First-principles data

1. gas-phase reaction AlF3(NHMe2) → AlF3 + HNMe2: PBE0-D3(BJ) (remark: this method missed its lab check) bond dissociation enthalpy at 298 K 186.8 kJ/mol, reaction entropy at 298 K and 1 bar 158 J/(mol K)
2. amorphous In-Ga oxide (In:Ga = 1:2), In atom (bonded to 5 O at 2.10 to 2.29 Å), defect-free, quenched sample 2: r²SCAN with semicore states (remark: such values missed their lab check, which had only other elements; a learned potential made the glass) quadrupole coupling C_Q of ¹¹⁵In 302 MHz
3. H-covered Ge(111), reaction Si3H8(g) + H* → SiH3* + Si2H6(g) (exchange with a surface group; the two bonds swap partners) at a surface Ge atom, 1.25 nm² cell: transition-state theory on ωB97M-V//r²SCAN+rVV10 with a CCSD(T) cluster correction (remark: not checked against measurements) log10 of the rate of crossing the barrier in s⁻¹ (from the gas at 1 Torr, per free site, 300 °C) -16.6, log10 of the rate of crossing the barrier in s⁻¹ (from the gas at 1 Torr, per free site, 400 °C) -13.9, log10 of the rate of crossing the barrier in s⁻¹ (from the gas at 1 Torr, per free site, 500 °C) -11.8, log10 of the rate constant of crossing the barrier in s⁻¹ (from the adsorbed state, 300 °C) -8.3, log10 of the rate constant of crossing the barrier in s⁻¹ (from the adsorbed state, 400 °C) -5.2, log10 of the rate constant of crossing the barrier in s⁻¹ (from the adsorbed state, 500 °C) -2.9
4. monoanion [MoO2(C3H2O4)(OH)(H2O)]⁻ in water solution, distorted octahedral, singlet, ligand bound by 2 carboxyl O; ligand, in any protonation state: malonate: ωB97M-V/SMD//B3LYP-D4 with no outer waters intrinsic atomic orbital charge on Mo 1.88 e, intrinsic atomic orbital charge on the malonate ligand -1.36 e, mean intrinsic atomic orbital charge per oxo ligand -0.61 e, intrinsic atomic orbital charge on the hydroxide ligand -0.40 e, intrinsic atomic orbital charge on the water ligand 0.10 e, intrinsic atomic orbital charge on the most positive H 0.429 e
5. In at the [1-210](10-11) STGB in hcp Ru (tilt axis [1-210], boundary plane (10-11)), one solute per 0.66 nm² of boundary area: DFT-PBEsol (remark: only its sign in r2SCAN was checked against measurements) Rice-Wang change in the work of separation per solute atom (negative if embrittling) (solute left where the cleavage finds it) -1.99 eV
6. step in which adsorbed CH3C(O)O and adsorbed O react to give adsorbed CH2C(O)O and adsorbed OH on Mo(110): rev-vdW-DF2 (remark: this method missed its lab check) activation barrier from the separately adsorbed reactants 1.39 eV
7. gas-phase reaction TiBr2 → TiBr + Br: PBE0-D3(BJ) bond dissociation enthalpy at 298 K 413.5 kJ/mol, reaction entropy at 298 K and 1 bar 118 J/(mol K)
8. perovskite SrTiO3 with 1 Ba for Sr in 4 formula units, (110) film at -2% biaxial strain, space group Pmm2, pseudocubic axes a ≤ b: DFT-PBEsol (remark: not checked against measurements; functionals disagree on how polar it is; for one orientation of the dopants; the cell is polar, so this may be a frozen ferroelectric's response; omits the quantum motion that keeps real SrTiO3 non-polar; includes local shifts around the defects) ionic polarization from formal charges 14.7 μC/cm²
9. Si-O bond breaking by NH3(aq) in SiO2 modeled as a Si(OSiH3)2(OH)-OSiH3 cluster, 3 additional explicit water molecules, 1 M etchant, associative mechanism: ωB97M-V/SMD//B3LYP-D4 (remark: this method missed its lab check) electronic energy of the third intermediate relative to the separated reactants (adduct) 2.3 kJ/mol, electronic energy of the fourth intermediate relative to the separated reactants (adduct) 2.7 kJ/mol, electronic energy of the fourth transition state relative to the separated reactants (Si-O breaks) 5.1 kJ/mol, electronic energy of the product complex relative to the separated reactants -28.9 kJ/mol
10. the reaction Al(CH3)2ClF* → Al(CH3)2F* + Cl* on Al-terminated Al3Ti(110): r²SCAN+rVV10//rev-vdW-DF2 (remark: the same calculation in rev-vdW-DF2 missed its lab check) activation barrier from the adsorbed reactant 0.54 eV
11. Si (space group No. 194), Bi substituting for Si at the I3-type (T2) stacking fault on the (0001) plane, in the q = +1 charge state: r²SCAN (VASP) (remark: not checked against measurements) segregation energy (on the site nearest the fault plane, negative if bound) -0.012 eV
12. ZrO2 + 18.8 at.% Gd (cation basis), orthorhombic Pbca, antipolar, with 4.69% of O sites empty to balance the dopant charge, unstressed, disorder represented by a single Zr26Gd6O61 quasirandom cell: DFT (r2SCAN) (remark: not checked against measurements; the polar phase is strongly distorted; a more distorted form of the stress-free polar phase is lower; the antipolar phase is strongly distorted; a more distorted form of the stress-free antipolar phase is lower) energy relative to the polar Pca21 phase -12.4 meV per formula unit
13. hydroxyl-terminated α-Al2O3(0001) at a bridging OH coverage of 15.3 nm⁻², N atom (in C10H24MoN3; bonded to 2 C and Mo; accepting an H bond from O) of the adsorbed product of the step O-H* + Mo(NtBu)2(NMe2)2 → O-Mo(NtBu)2(NMe2)* + HNMe2, adsorbed at an areal density of 0.73/nm²: r²SCAN on r²SCAN+rVV10 geometries (remark: the product may have lower forms) Bader charge of N (ground state) -1.22 e, Bader charge of N (with the core hole, counting its charge) -1.18 e, adsorbate's gain of Bader electrons with the core hole (which overstates the charge transfer) 0.19
14. inward diffusion of O at the Ru/Si-terminated CsCl-type RuSi(110) surface, the most weakly bound atom of an adsorbed layer of 5.5 O atoms/nm² (4 per cell), with the others left on the surface, from its most stable site on the surface to that 2.15 to 4.3 Å deep: RPBE + harmonic transition-state theory on rescaled rev-vdW-DF2 geometries and vibrations (remark: not checked against measurements; the layer reconstructs the surface, and other reconstructions may be lower) log10 of the rate constant in s⁻¹ (200 °C) -28.0, log10 of the rate constant in s⁻¹ (300 °C) -20.9, log10 of the rate constant in s⁻¹ (400 °C) -15.9
15. Pca2₁ ZrO2 with 3.12% Be on cation sites, compensated by vacancies on 1.56% of O sites, biaxially strained (-2%) (111) film, one Zr31BeO63 special quasi-random supercell, monodomain state, direction 1 the long axis and direction 3 the polar axis, with P measured from fluorite: DFT (LDA) (remark: not checked against measurements) piezoelectric constant d33,f of a clamped film (along its normal) -3.21 pm/V
16. 4H-SiC (space group No. 186), substitutional Mg impurity at the C site, 4H, C k site, charge state +2, 2 unpaired electrons, off-site Mg, free-carrier scattering neglected, defect concentration 1×10²⁰ cm⁻³: HSE06 (partly with r²SCAN force constants) + T-matrix and Boltzmann transport (remark: the same calculation in r2SCAN missed its lab check on dopants that give free carriers; the defect's scattering is probably a little low; leaves out scattering by the defect's spin or reorientation; from a small supercell, whose images affect the defect strongly) mean phonon-defect scattering rate (2 THz) 0.95 ns⁻¹, mean phonon-defect scattering rate (3 THz) 34 ns⁻¹, mean phonon-defect scattering rate (4 THz) 73 ns⁻¹, mean phonon-defect scattering rate (6 THz) 120 ns⁻¹, mean phonon-defect scattering rate (8 THz) 200 ns⁻¹, mean phonon-defect scattering rate (12 THz) 220 ns⁻¹
17. YAgSb2 (space group P4/nmm), r2SCAN structure: r²SCAN with spin–orbit coupling + Boltzmann transport with a constant relaxation time (remark: the same calculation in r2SCAN missed its lab check on Hall coefficients for a constant mean free path; a component's sign depends on the scattering that is assumed; may not be converged; so anisotropic that a polycrystal's value can lie far from the mean) ordinary weak-field Hall coefficient at 295 K (negative if electron-like) (field along a) -31.9 ×10⁻¹⁰ m³/C, ordinary weak-field Hall coefficient at 295 K (negative if electron-like) (field along c) -2.37 ×10⁻¹⁰ m³/C, ordinary weak-field Hall coefficient at 295 K (negative if electron-like) (averaged over directions) -22.1 ×10⁻¹⁰ m³/C
18. BH2Cl adsorbate on Rh(111): optB88-vdW//rev-vdW-DF2 (remark: the same calculation in rev-vdW-DF2 missed its lab check on binding energies; some starts fell apart, so it may be short-lived) harmonic free energy of adsorption at 10 Pa (200 °C) -0.90 eV, harmonic free energy of adsorption at 10 Pa (300 °C) -0.65 eV, harmonic free energy of adsorption at 10 Pa (400 °C) -0.40 eV
19. amorphous In-Ga-Zn oxide (In:Ga:Zn = 1:1:2), O atom (bonded to 1 Ga and 2 Zn; to 1 In, 1 Ga and 2 Zn without the defect; 2.49 Å from the defect) at an O vacancy (charge 0; the missing O was bonded to 1 In, 1 Ga and 2 Zn; nearest metals In at 1.5 Å, Zn at 2.2 Å, Zn at 2.3 Å, Ga at 2.7 Å and Zn at 3.5 Å): DFT (r2SCAN) (remark: not checked against measurements; a learned potential made the glass; with the core hole its sign may differ) initial-state O 1s binding-energy shift (relative to its element's mean in the defect-free film) 0.18 eV, initial-state O 1s binding-energy shift (relative to the same atom without the defect) -0.62 eV
20. fcc Au(111)/Rh(111) bimetal junction with fcc Rh, bottom-to-top order, 13:16 surface-cell match, maximum strain 1.1%, 14° twist between close-packed rows of successive crystals: r²SCAN + Landauer transport (remark: this method missed its lab check; an idealized interface; it has moments that may be an artifact) specific resistance 0.512 fΩ m², mean electron reflection probability (incident from the lower Au) 11.3 %, mean electron reflection probability (incident from the upper Rh) 66.1 %, Landauer conductance per area 0.7554 ×10¹⁵ S/m²
21. Ge-for-W substitution in a freestanding 2H-phase WSe2 monolayer: hybrid DFT (HSE06) (remark: not checked against measurements) formation energy when neutral (from diamond-structure Ge and bcc W) 4.61 eV
22. interstitial Sn solute atom in hydrogen-containing amorphous silicon nitride (SiN:H, 20% H), +2 charge state, Fermi level at the middle of the gap, averaged over supercells using the most stable site in each: PBEsol on r²SCAN geometries (remark: not checked against measurements; the glass is a bond-switching model; the guest binds to a flaw of the glass in some cells) solution energy (against bulk Sn) 2.47 eV, solution energy (against a free Sn atom) -1.09 eV
23. β-Si3N4(0001) with 6.0 OH/nm² and 6.0 NH/nm², reaction O-H* + HfCl4 → O-HfCl3* + HCl at a full inhibitor layer of bis(dimethylamino)dimethylsilane (bound by SiMe2(NMe2)2 + H* → SiC4H12N* + C2H7N; 2.0 per nm²), less one molecule per cell,, 10 Pa gas pressure, 1.50 nm² cell: transition-state theory on r²SCAN+rVV10 (remark: not checked against measurements; from a constrained structure, not a true saddle; the slab has a lower form; with estimated vibrations) Arrhenius activation energy of the reaction from the adsorbed state (250 °C) 1.51 eV, log10 of the prefactor of the reaction from the adsorbed state in s⁻¹ (250 °C) 13.1, log10 of the rate constant of the reaction from the adsorbed state in s⁻¹ (250 °C) -1.4, log10 of the reaction probability per collision (250 °C) -3.7
24. In3AlAs4 (space group No. 215), substitutional Zn impurity at the In site, ordered alloy: r²SCAN+rVV10 with HSE06 band edges (remark: this method missed its lab check) highest stable charge 0.00 e, lowest stable charge -1 e
25. free-standing HfO2 slab (parent phase: tetragonal P42/nmc, orientation: (101), cation layers: 10), Miller indices referred to a 3.6 × 3.6 × 5.2 Å cell, clean surface: one-shot HSE06 on r²SCAN+rVV10 orbitals and geometries (remark: this method missed its lab check; the k-mesh can miss a band edge) ionisation energy (from the bulk band edge, mean of both faces) 8.33 eV
26. Zr-doped orthorhombic Pbcn HfO2 with 50% of cation sites doped, unstressed, disorder represented by a single Hf16Zr16O64 quasirandom cell: r²SCAN+rVV10 (remark: not checked against measurements) energy relative to the polar Pca21 phase 89.0 meV per formula unit
27. V_O–2H complex near the interface of a-Al2O3 on a-InGa3Zn2O8, z = 0.7 Å into amorphous Al2O3, with z = 0 at interface 1: DFT (r2SCAN) (remark: one site in one model; shallow levels aren't counted; the passivant doesn't stay bonded at the defect; includes a wider rearrangement of the stack) stable charge across the gap of amorphous InGa3Zn2O8 4 e
28. monoclinic (P21/c) ZrO2 with Ga on 12.5% of the cation sites and compensating vacancies on 3.12% of the O sites, clamped to the polar phase's (111) plane at -2% biaxial strain, in its own lowest orientation, one quasi-random Zr28Ga4O62 cell: DFT-PBEsol (remark: not checked against measurements; the monoclinic phase is strongly distorted) mean static permittivity (at fixed strain) 22.5, static permittivity normal to the film (at fixed strain, with its long axis at about 55° to the film's normal, its twofold axis at about 55° to the film's normal and the normal within its acute angle) 21.5, mean optical permittivity 5.13, lowest principal static permittivity (at fixed strain) 17.2, middle principal static permittivity (at fixed strain) 22.2, highest principal static permittivity (at fixed strain) 28.1
29. otherwise bare Si0.5Ge0.5(001)-2×1 surface, biaxially strained by −2.0% to match the in-plane lattice of Si, reaction H* + H* → H2(g) (recombinative desorption) at neighbouring atoms of two dimers in one row (Si-H and Ge-H), 2.36 nm² supercell: HSE06-D3(BJ)//r²SCAN+rVV10 (remark: not checked against measurements; its electronic state is in doubt; one random arrangement of the alloy) reaction energy (to the separated products) 1.28 eV, reaction energy (to the adsorbed products, before desorption) 1.51 eV
30. the reaction O2* → 2 O* on Ir(111) precovered with 1.9 (EtCp) per nm², 1.61 nm² cell: harmonic transition-state theory on optB88-vdW//rev-vdW-DF2 (remark: the same calculation in rev-vdW-DF2 missed its lab check on clean surfaces' barriers; any barrier to entering the layer is left out) log10 of the reaction probability per collision from the gas (300 °C, if the layer doesn't block it) 0.0
31. gas-phase reaction Ga(vinyl)3 → Ga(vinyl)2 + vinyl: a collision-limit estimate on CCSD(T)//PBE0-D3(BJ) (remark: not checked against measurements) log10 of an upper bound on the high-pressure rate constant in s⁻¹ (200 °C) -20.5, log10 of an upper bound on the high-pressure rate constant in s⁻¹ (300 °C) -13.5, log10 of an upper bound on the high-pressure rate constant in s⁻¹ (400 °C) -8.6
32. the gas-phase dissociation MoCl(OH) → Mo(OH) + Cl: ωB97M-V//ωB97X-D3(BJ) (remark: not checked against measurements) bond dissociation energy at 0 K 4.26 eV